DFT results

[ωB97M-V/SMD//B3LYP-D4] the aqueous reaction H2O + GeF(OH)(SiH3)2 → GeF(OH)2(SiH3) + SiH4, undissociated molecules at 1 mol/L in pure water, no explicit solvent (remark: checked against only a few measurements): G(products) − G(reactants) at 25 °C = -42.1 kJ/mol, change in electronic energy on reaction = -25.0 kJ/mol
[r²SCAN] excess Hf atom in non-crystalline Ta₄N, optimized from starting points in the largest free-volume pockets, avg. over sites (remark: a learned potential made the glass): Bader charge of Hf at its equilibrium site = 1.00 e, Bader volume of Hf at its equilibrium site = 14.5 Å3, local moment on the Hf atom at its resting site = 0 μB, nearest-neighbor distance of Hf in the relaxed structure = 2.31 Å